## reaction Co(acac)2(g) + SiHCl3(g) → CoSi(s) + 2/3 CH2CCHCCH(g) + 4/3 C2H4(g) + 4 CO(g) + 2 H2(g) + 3 HCl(g), acac: acetylacetonate
ωB97M(2) with measured sublimation enthalpies and rev-vdW-DF2's formation energy of the solid results
remark: the same calculation in ωB97M-V missed its lab check
enthalpy of reaction at 298 K: 8.29 eV

## one N atom replacing one O atom in amorphous In-Ga-Zn oxide (In:Ga:Zn atomic ratio 1:1:2)
HSE06 results
remark: a learned potential made the glass; not checked against measurements, and a related check on crystals missed
spread (1σ) of the +1/-1 defect transition level over sites: 0.34 eV
std. dev. among sites of the +1/-1 transition energy level w.r.t. the VBM: 0.33 eV

## H-covered Ge(110), reaction SnCl4(g) + H* → SnCl3* + HCl(g) (exchange with a surface group; the two bonds swap partners) at a surface Ge atom, 1.36 nm² cell
transition-state theory on HSE06-D3(BJ)//r2SCAN+rVV10 results
remark: not checked against measurements
lg(r/s⁻¹) per free surface site, gas → TS, 1 Torr, 300 °C: -7.3
lg(r/s⁻¹) per free surface site, gas → TS, 1 Torr, 400 °C: -5.8
lg(r/s⁻¹) per free surface site, gas → TS, 1 Torr, 500 °C: -4.8
log10(k/s⁻¹) from the adsorbed state at 300 °C: 0.1
log10(k/s⁻¹) from the adsorbed state at 400 °C: 2.0
log10(k/s⁻¹) from the adsorbed state at 500 °C: 3.5

## solid Cu(C5H2F7N2)2 (C5H2F7N2 has SMILES N=C(C(F)=C([NH-])C(F)(F)F)C(F)(F)F), crystalline molecular solid, P21/c symmetry, primitive-cell Z = 2
PBE0-D4//rev-vdW-DF2 results
remark: the same calculation in rev-vdW-DF2 missed its lab check on differences between like compounds; melting and decomposition are ignored; this method overstates metal-organics' vapor pressures, on average over tenfold
common logarithm of the equilibrium vapor pressure in Pa at 25 °C: -0.3
common logarithm of the equilibrium vapor pressure in Pa at 50 °C: 1.2
common logarithm of the equilibrium vapor pressure in Pa at 100 °C: 3.5
common logarithm of the equilibrium vapor pressure in Pa at 150 °C: 5.3
sublimation temperature at 1 Torr vapor pressure: 342 K

## W_5 on clean AlN(10-10), unreacted with the surface
PBEsol results
remark: the same calculation in r2SCAN+rVV10 missed its lab check; a larger cell may hold a lower, longer shape
energy of the heaped or upright form less the flat-lying form: 0.54 eV

## CH2CHCH* → CH2CHC* + H* step on the Si-terminated PtSi(011) slab (axes b < a < c)
RPBE//rev-vdW-DF2 results
Ea from the adsorbed reactant: 2.38 eV

## zinc-blende AlP (space group F-43m, #216), arsenic at the aluminum position
DD-RSH-CAM results
highest stable charge state: 2 e
lowest charge state that is stable: 0.00 e

## otherwise H-covered Si(001)-2×1, strained by −1.5% in its plane, reaction Cl* + H* → HCl(g) (recombinative desorption) with one atom from each of two neighbouring top atoms that aren't dimerised (SiH-Cl and SiH-H), 2.29 nm² cell
HSE06-D3(BJ)//r2SCAN+rVV10 results
remark: r2SCAN+rVV10 missed its lab check on barriers; a lower path may exist
ΔE‡: 2.15 eV
reverse barrier from the adsorbed products: 1.42 eV

## the reaction NH3* + O* → NH2* + OH* on Si-terminated tetragonal MoSi2(112)
RPBE//rev-vdW-DF2 results
remark: the surface itself rearranges; the barrier may be too low, as DFT didn't follow the whole path; a lower minimum lies just before the saddle
Ea relative to separately adsorbed reactants: 0.27 eV

## Si-O bond breaking (Sn silicate cluster: Si(OH)3-OSn(OH)3, etching species: HF2⁻, solvent: water), 1 M etchant, 3 more waters treated explicitly, associative channel, distinct from the lowest-lying path found
LC-ωPBE-D3(BJ)/SMD//B3LYP-D4 results
remark: this method missed its lab check; the metal has fewer neighbors than in many solids, so may react far more easily than its film; the metal may hold too few waters; forms with a further bridge, which can be much lower, were left out
overall free-energy barrier ΔG‡ (25 °C, largest climb from the reactants or any earlier minimum): 48.4 kJ/mol

## Mo (space group Im-3m), in shear on (112) along [11-1], other stresses relaxed
PBEsol results
remark: not checked against measurements; in r2SCAN an instability sets in before the peak
critical engineering shear strain at the stress peak: 35 %

## amorphous In-Zn-O with In:Zn = 1:2, Zn atom (bonded to 5 O; 3.64 Å from the defect) at an O vacancy holding one H (charge -1; as H on metal; the missing O was bonded to 2 In and 2 Zn; nearest metals Zn at 1.9 Å, Zn at 2.0 Å, In at 2.2 Å, In at 2.4 Å and Zn at 3.3 Å)
r2SCAN results
remark: not checked against measurements; a learned potential made the glass; it may ionize in a larger cell; metals trap two of the electrons, and in HSE06 such forms are almost never as stable as charge +1; without the cell's charged background, about 0.2 eV higher per unit of positive charge; with the core hole its sign may differ
initial-state zinc 1s core-electron binding energy minus its mean value in the film without defects: -0.06 eV
defect-induced initial-state shift in the Zn 1s binding energy of the same atom: -0.03 eV

## one N atom replacing one O atom in amorphous In-Ga-Zn oxide (In:Ga:Zn atomic ratio 5:1:3), first shell of the O site before the defect is introduced: Zn at 2.06 Å, In at 2.09, 2.12 and 2.46 Å
r2SCAN results
remark: a learned potential made the glass; not checked against measurements, and a related check on crystals missed; a single hole may be bound too weakly; one site in one model
(+/0) level's depth below the conduction band minimum: 0.66 eV
(0/-) level's depth below the conduction band minimum: 0.13 eV
(+/0) level relative to the valence band maximum: 0.31 eV
(0/-) level relative to the valence band maximum: 0.83 eV

## Al(CH3)(ads) on IrAl(110) with Al/Ir termination
optB88-vdW//rev-vdW-DF2 results
remark: the same calculation in rev-vdW-DF2 missed its lab check
formation energy referenced to solid Al and gas-phase CH4 and H2: -1.36 eV

## CoCl(C2H4)⁻ + Cl dissociation channel of isolated CoCl2(C2H4)⁻
ωB97M-V//ωB97X-D3(BJ) results
remark: not checked against measurements; spin-contaminated
ΔE_diss(0 K): 4.67 eV

## S at the Mo(110)/TiN(001) coincidence interface, one impurity atom per 0.84 nm², near-coincidence match of 12:10 surface cells, in-plane rotation 26.2°, misfit accommodated by straining TiN -1.9% and -4.1%
RPBE results
remark: not checked against measurements; an idealized interface, with no sites tried inside the TiN
solute binding energy at the most stable site relative to a substitutional site in bulk Mo, negative if bound: -3.12 eV